{"formula": "Al₅P₄Sb", "sg": "I4̄", "case": "(100) facet, thickness t = 13.3 Å", "xc": "HSE06", "EA [eV]": 4.21}